Calculated properties

WC gives the (11-20) surface of GeSi5 in P3m1 (7.8 Å film, hydrogen-capped) an EA of 3.57 eV.

SCAN predicts that ordered Cs0.5K0.5F in P4/mmm has a theoretical direct band gap of 5.670 eV.

PBE gives F incorporated on the H sublattice (F_H) in MoH in P42/mmc (F doping level: 6.25%) a cell parameter a of 2.989 angstrom, a cell parameter along the c axis of 4.387 angstrom, an average of the 4 shortest interatomic distances from the doping site of 2.178 angstrom and a volumetric strain based on volume per atom of 3.127 %.

revPBE gives ordered Sn0.125Si0.375Ge0.5 in P-43m an average volume per atom of 24.8 Å3/atom.